At the DFT (PBEsol) level, substitutional boron neighboring substitutional tin (B_Ge–Sn_Ge) in α-germanium (C_3v configuration in the -1 charge state, lattice constants fixed at measured values) shows a mean B–Ge distance over 3 neighbors of the defect B atom in a 64-site cell with one k-point of 2.115 Å.